First-principles data

* Heusler TiCo2Al (Fm-3m): r²SCAN+SOC net moment 0.2 μB/atom; vs experimental value: saturation moment per atom 0.175 μB (L2_1)